DFT results

## hydrogen-covered silicon (110) surface, reaction AsH3(g) + H* → AsH2* + H2(g) (exchange with a surface group; the two bonds swap partners) at a surface Si atom, in-plane supercell area 1.25 nm²
transition-state theory on ωB97M-V//r²SCAN+rVV10 results
remark: not checked against measurements
log10 of the gas-surface reaction rate in s⁻¹ per free site at a reactant gas pressure of 1 Torr and 400 °C: -14.1
log10 of the gas-surface reaction rate in s⁻¹ per free site at a reactant gas pressure of 1 Torr and 600 °C: -10.1
log10 of the gas-surface reaction rate in s⁻¹ per free site at a reactant gas pressure of 1 Torr and 800 °C: -7.5
log10 of the gas-surface reaction rate in s⁻¹ per free site at a reactant gas pressure of 1 Torr and 1000 °C: -5.7

## amorphous InGaZnO4 with a low mass density of 4.75 g cm⁻³, In atom (with a share of the trapped electrons; neighbours O at 2.06, 2.13 and 2.22 Å; nearest metal Zn at 2.92 Å; 5.11 Å from the defect) at interstitial H (charge -1; as a hydroxyl; nearest metals Zn at 2.3 Å, In at 2.6 Å, In at 2.7 Å, In at 2.8 Å and Ga at 2.9 Å)
r²SCAN results
remark: not checked against measurements; a learned potential made the glass; metals trap two of the electrons, and in HSE06 such forms are almost never as stable as charge +1; includes a lasting rearrangement of the glass; without the cell's charged background, about 0.2 eV higher per unit of positive charge; with the core hole its sign may differ
initial-state indium 1s core-electron binding energy minus its mean value in the film without defects: 0.20 eV
In 1s binding energy shift in the initial-state approximation, relative to the same atom without the defect: -0.38 eV

## atomic I adsorbed on Si-terminated CoSi2(111) precovered with 16.1 Si per nm², slab cell with a surface area of 1.12 nm²
optB88-vdW//rev-vdW-DF2 results
remark: the same calculation in rev-vdW-DF2 missed its lab check on clean surfaces
ΔE_ads (negative for stable adsorption): -2.56 eV
E_ads − E_ads(clean surface), positive if weaker: -0.10 eV

## OH-terminated amorphous Ta2O5 (4.7 OH nm⁻²), HfCl4 adsorbed on a full inhibitor layer of butanethiol (bound by BuSH + OH* → C4H9S* + H2O; 3.1 per nm²), less one molecule per cell,, in-plane cell area 1.27 nm²
r²SCAN+rVV10 results
remark: one patch of a glass that a learned potential made; the slab has a lower form
minimum Cl(molecule)–H(surface) distance: 2.07 angstrom
shortest distance from the molecule's Hf to an inhibitor's S: 2.72 angstrom
minimum Hf(molecule)–O(surface) distance: 2.28 angstrom
z-position of the precursor Hf relative to the top heavy atom of the undisturbed layer: -1.7 angstrom
net QTAIM (Bader) charge of the adsorbed species: -0.11 e